Calculated properties

MgCoS2 (Pmn21) by r2SCAN+rVV10 → magnetic moment per atom 0.00 μB/atom